Simulation summary

DFT (r2SCAN) predicts that the N interstitial (N_{i}) in 3C-SiC (in the lowest-energy configuration along its migration path) (remark: not checked against measurements) has a relaxation volume in charge state +1 with the Fermi level at the valence band maximum of 10.7 Å3 and a relaxation volume of the defect with charge +1, electron chemical potential at the CBM of 10.2 Å3.

DD-r²SCAN predicts that Cr substituting for Ga (Cr_{Ga}) in wurtzite GaN (lowest-energy configuration for each charge state) (remark: not checked against measurements) has a relaxation volume in charge state 0 of 1.5 Å3, a biaxial strain coefficient of the formation energy, (001) plane, tensile strain positive, charge state q = 0 of -68 meV/%, a strain derivative of the defect formation energy for uniaxial stress along [100] (tensile strain positive), charge state 0, minimum over defect orientations of -36 meV/% and a dE_f/dε for uniaxial stress ∥ [100] (ε > 0 in tension, q = 0, max. over orientations) of -16 meV/%.